Compound	Space group	Case	Method	Remark	Result	lab value
LaZnPO	P4/nmm	+1% biaxial strain in the (100) plane, other dimensions held	DFT-PBE	-	directionally averaged hole effective mass (harmonic mean) 0.420 m_0; strain energy per atom 1.777 meV/atom; average in-plane stress (tensile positive) 1.651 GPa	-
rhombohedral InSbSe$_{3}$	R3m	(0001)-plane biaxial strain: -0.75%	mBJ	-	directionally averaged hole effective mass (harmonic mean) 0.607 m_0	-
rhombohedral Zn$_{4}$MgS$_{5}$	R3m	(0001)-plane biaxial strain: +2%	DFT (LDA)	-	directionally averaged hole effective mass (harmonic mean) 0.459 m_0; strain energy per atom 6.848 meV/atom; average in-plane stress (tensile positive) 2.948 GPa	-
orthorhombic MgCaOS	Pmmm	-	DFT-PBE	doubtful	directionally averaged hole effective mass (harmonic mean) 0.904 m_0	-
hexagonal MoWSe$_{4}$	P-6m2	+2% biaxial strain parallel to (0001), zero out-of-plane strain	GLLB-SC	-	directionally averaged hole effective mass (harmonic mean) 0.853 m_0	-
trigonal HgZn$_{5}$S$_{6}$	P3m1	keeping the Cd$_{5}$HgS$_{6}$ lattice	DFT-r2SCAN	-	directionally averaged hole effective mass (harmonic mean) 0.485 m_0	-
cubic PbZrCa$_{2}$O$_{6}$	Fm-3m	-	DFT-PBEsol	doubtful	directionally averaged hole effective mass (harmonic mean) 1.276 m_0	-
monoclinic SnGe$_{3}$O$_{8}$	P2	-	DFT-PBEsol	doubtful	directionally averaged hole effective mass (harmonic mean) 2.115 m_0	-
monoclinic lead sesquioxide (Pb$_{2}$O$_{3}$)	P2$_{1}$/c	+1.2% axial strain in the [100] direction	DFT-PBE	-	directionally averaged hole effective mass (harmonic mean) 2.773 m_0; strain energy per atom 0.795 meV/atom; stress along the uniaxial loading direction (positive for tension) 1.266 GPa	-
rhombohedral CdPbS$_{2}$	R3m	-	PW91	-	directionally averaged hole effective mass (harmonic mean) 0.980 m_0	-
WMo3S6Se2	Cm	at 4 GPa	r2SCAN+D3(BJ)	-	directionally averaged hole effective mass (harmonic mean) 0.653 m_0	-
orthorhombic barium orthosilicate	Pnma	pressurized to 6 GPa	r2SCAN+D3(BJ)	-	directionally averaged hole effective mass (harmonic mean) 1.920 m_0	-
tetragonal CdMg$_{4}$O$_{5}$	I4/mmm	keeping the Mg$_{4}$ZnO$_{5}$ lattice	DFT-PBEsol	-	directionally averaged hole effective mass (harmonic mean) 0.572 m_0	-
TiO2	Fm-3m	on the lattice of ZrO2	PW91	-	directionally averaged hole effective mass (harmonic mean) 0.572 m_0	unstrained TiO2 (anatase, I41/amd): hole mass = 0.8 m_e (298 K)
monoclinic AlGa$_{2}$N$_{3}$	Cc	(001)-plane biaxial strain: -2%	DFT-PBE	-	directionally averaged hole effective mass (harmonic mean) 0.491 m_0; strain energy per atom 12.91 meV/atom; average in-plane stress (tensile positive) -9.281 GPa	-
rhombohedral Pb$_{7}$S$_{4}$Se$_{3}$	R3m	-	DFT-PBE	doubtful	directionally averaged hole effective mass (harmonic mean) 0.154 m_0	-
trigonal Ta$_{2}$Mg$_{4}$Se$_{9}$	P-3c1	-	DFT-r2SCAN	-	directionally averaged hole effective mass (harmonic mean) 0.458 m_0	-
hexagonal TiSiC$_{2}$	P6$_{3}$mc	(0001)-plane biaxial strain: -2%	DFT-PBE	-	directionally averaged hole effective mass (harmonic mean) 0.413 m_0; strain energy per atom 10.67 meV/atom; average in-plane stress (tensile positive) -7.287 GPa	-
cubic potassium hexabromotellurate	-	-	DFT-PBE	-	directionally averaged hole effective mass (harmonic mean) 1.733 m_0	-
GeSi7	Pmm2	+3% shear strain between [100] and [010]	DFT-PBEsol	doubtful: the gap is so narrow that the bands may be inverted	directionally averaged hole effective mass (harmonic mean) 0.199 m_0	-
cubic Cd$_{2}$RbCsF$_{6}$	Fm-3m	+2% axial strain in the [111] direction	RPBE	doubtful	directionally averaged hole effective mass (harmonic mean) 1.018 m_0	-
tetragonal AlGaCu$_{2}$S$_{4}$	I-4	(001)-plane biaxial strain: +0.75%	DFT-PBE	-	directionally averaged hole effective mass (harmonic mean) 0.528 m_0; strain energy per atom 0.550 meV/atom; average in-plane stress (tensile positive) 0.676 GPa	-
rhombohedral bismuth ferrite	-	(0001)-plane biaxial strain: +1.2%	DFT-PBEsol	doubtful	directionally averaged hole effective mass (harmonic mean) 3.344 m_0	-
monoclinic NbLiO$_{2}$S	Cc	-	DFT-PBE	doubtful	directionally averaged hole effective mass (harmonic mean) 1.067 m_0	-
SrPbHf2O6	Pmm2	-	mBJ	doubtful	directionally averaged hole effective mass (harmonic mean) 2.117 m_0	-
β-silicon carbide	-	+2% axial strain in the [110] direction	vdW-DF-cx	-	directionally averaged hole effective mass (harmonic mean) 0.503 m_0; strain energy per atom 5.759 meV/atom; stress along the uniaxial loading direction (positive for tension) 8.578 GPa	unstrained SiC (3C, F-43m): hole mass = 0.45 m_e
bismite (bismuth oxide)	-	-	DFT-r2SCAN	-	directionally averaged hole effective mass (harmonic mean) 1.192 m_0	-
GaAlP2	P-4m2	-	optB88-vdW	-	directionally averaged hole effective mass (harmonic mean) 0.276 m_0; isotropic shear modulus μ (Hill approximation) 49.87 GPa; E$_{VRH}$ 123.8 GPa; elastic tensor component C$_{11}$ 155.7 GPa; elastic tensor component C$_{12}$ 27.53 GPa	-
tetragonal barium peroxide	I4/mmm	+2% axial strain in the [100] direction	GLLB-SC	-	directionally averaged hole effective mass (harmonic mean) 4.365 m_0	-
BaAl2HfO6	Imm2	-	DFT-PBEsol	-	directionally averaged hole effective mass (harmonic mean) 1.103 m_0	-
orthorhombic SnWO$_{4}$	-	(010)-plane biaxial strain: +2.4%	r2SCAN+rVV10	doubtful	directionally averaged hole effective mass (harmonic mean) 2.570 m_0	-
orthorhombic BiCuCl$_{4}$	Cmmm	-	DFT-PBE	doubtful	directionally averaged hole effective mass (harmonic mean) 1.802 m_0	-